{"formula": "Ca3Zn4", "sg": "Immm", "case": "(010) facet, 8.8 Å film", "xc": "DFT-HSE06", "computed band gap [eV]": 0.00}
{"formula": "Ca2SnBi4", "sg": "I4/mmm", "case": "neutral Ca vacancy, 28-atom cell, from the pure elements", "xc": "DFT-r2SCAN", "remark": "doubtful", "defect formation energy [eV]": 2.36}